Computed values

InAl3P4 (P-43m), Gd on In's site, an ordered alloy by r2SCAN with HSE06 band edges -> only thermodynamically stable charge state 0.00 e
alpha-Bi2Te3, rhodium dopant on a bismuth site (RhBi) by r2SCAN+rVV10 with HSE06 band edges (remark: this method missed its lab check) -> only thermodynamically stable charge state 0.00 e
Al4Sb3As (P-43m), nitrogen dopant on an arsenic site (NAs), atomically ordered alloy by DD-RSH-CAM (remark: a further charge may be stable) -> only thermodynamically stable charge state 0.00 e
paraguanajuatite (Bi2Se3), gallium dopant on a bismuth site (GaBi) by DD-RSH-CAM (remark: a further charge may be stable; this method missed its lab check) -> only thermodynamically stable charge state 0.00 e
gallium aluminum phosphide (Ga3AlP4) (P-43m), boron dopant on a gallium site (BGa), atomically ordered alloy by r2SCAN with HSE06 band edges -> only thermodynamically stable charge state 0.00 e
zinc blende ZnSe (F-43m), beryllium dopant on a zinc site (BeZn) by hybrid DFT (HSE06) -> only thermodynamically stable charge state 0.00 e
trigonal Te (P3121), interstitial Ar by DD-RSH-CAM (remark: a lower state may be missing; this method missed its lab check) -> only thermodynamically stable charge state 0.00 e
2H-MoSe2 (P6_3/mmc), palladium in an interstitial position (Pd_{i}) by hybrid DFT (HSE06) (remark: a lower state may be missing; a further charge may be stable; this method missed its lab check) -> only thermodynamically stable charge state 0.00 e
ferroelectric NbLiO3 (R3c), calcium dopant on a lithium site (CaLi) by r2SCAN with HSE06 band edges (remark: a further charge may be stable; this method missed its lab check) -> only thermodynamically stable charge state 1 e